Cs2SrZnI2Br4 [I4/mmm]
functional: r2SCAN meta-GGA
remark: without LO-TO splitting
top zone-centre optical mode: 164 cm⁻¹

ScTiZr6Cu4 [I4mm]
functional: BEEF-vdW
N(E) within ~0.4 eV of E_F: 0.761 states/eV per atom

InSc3Ag2 [P4/mmm]
functional: DFT-LDA
N(E) within ~0.4 eV of E_F: 0.969 states/eV per atom

ZnMnSn [P4/nmm], lattice parameters set to MgMnSn values
functional: DFT (PBEsol)
remark: without LO-TO splitting
top zone-centre optical mode: 192 cm⁻¹